Simulation summary

| crystal | symmetry | system | functional | mean distance from the doped site to its 4 nearest neighbours [Å] | change in volume per atom [%] |
|---|---|---|---|---|---|
| silicon(IV) oxide | #1 | Ag-for-Si substitution (site 2 of 4), substitution level 1/8 | GGA-PBE | 1.979 | -2.061 |